First-principles data

Task: estimate the vdW-DF result for As_Ge (3-fold site) in Ge₂SbSe₃ (P1̄, no. 2) (1-in-12 replacement).
Answer: density of states within about 0.4 eV of the Fermi level 0.210 states/eV per atom

Task: estimate the HSE result for a (111)-oriented surface of Hf₂Rh₆C (hafnium rhodium carbide) (Fm3̄m, no. 225) (film thickness 13.7 Å).
Answer: work function 5.1 eV

Q: What does r²SCAN+SOC give for Si_Ga (site 2 of 3) in Ba₂Au₃Ga₄Ge (barium gold gallium germanide) (C222, no. 21) (1-in-12 replacement)?
A: The density of states within about 0.4 eV of the Fermi level is 0.443 states/eV per atom.

Task: estimate the LDA result for a (101̄0)-oriented surface of V₃Cr₃Ge₂ (vanadium chromium germanide) (R32, no. 155) (film thickness 9.4 Å).
Answer: density of states within about 0.2 eV of the Fermi level 0.963 states/eV per atom

Task: estimate the r²SCAN+rVV10 result for the (100) surface of SrAg2GeSi (I4mm) (6.6 Å film).
Answer: computed band gap 0.0 eV

Q: What does r²SCAN give for Te_Sb (next to 4 Al) in ordered In₀.₂₅Al₀.₇₅Sb (P4̄m2, no. 115) (1-in-16 replacement)?
A: The lattice constant a is 4.456 Å, the lattice constant c is 12.49 Å, the mean distance from the doped site to its 4 nearest neighbours is 2.778 Å and the change in volume per atom is 0.690 %.

Q: What does GGA-PBEsol give for NaMoIn₂F₆ (sodium molybdenum indium fluoride) (P4/mmm, no. 123)?
A: The volume is 16 Å³/atom.

Q: What does GGA-PBEsol give for Bi_Cr in C15 Cr₂Nb (Fd3̄m, no. 227) (1-in-16 replacement)?
A: The substitution energy is 1.7 eV.